Computed values

- Ge4Se3S [Cm]: DFT-PBEsol mean electron mass 0.24 electron masses